DFT results

crystal; symmetry; system; method; result
monoclinic CuSe2Cl; P2_1/c, no. 14; ultrathin sheet, 2 layers; rVV10; effective mass of electrons 1.09 m0
VIr6Rh; P4/mmm; Mn substituting for Ir (next to 8 Ir and 4 Rh), 1 in 24; HISS; "density of states N(E) averaged over approximately EF ± 0.4 eV 0.532 states/eV per atom; degree of spin polarisation around EF 0.55 %; M_tot per cell 1.208 μ_B; maximum local spin moment 4.314 μ_B"
VMoSiGe3; Cm; -; PET-OMat-S (machine-learned potential); heat of formation -0.18 eV/atom
Mg2LaSnGe; -; (100)-oriented slab, about 9 Å thick, with In for the outermost Mg; HISS; work function 3.81 eV
3R-NbSe2; R3m; Bi substituting for Se (site 1 of 2), 1 in 32; r²SCAN+D3(BJ); "lattice parameter along the a axis 3.444 angstrom; lattice parameter c 19.39 angstrom; average distance from the impurity site to the 3 nearest atoms 3.058 angstrom; per-atom volume change ΔV/V0 0.451 %"
trigonal Zr2N2S; P-3m1, no. 164; (11-20) surface plane, 3.6 Å film; HSE03; CBM depth below vacuum 3.59 eV
B11 TiAg; P4/nmm, no. 129; Cu substituting for Ag, 1 in 16; DFT (PBEsol); density of states N(E) averaged over approximately EF ± 0.4 eV 0.574 states/eV per atom
tetragonal SrRh2Sn2; P4/nmm, no. 129; (1 0 0) surface plane, 9.0 Å film; DFT (r2SCAN); work function 3.82 eV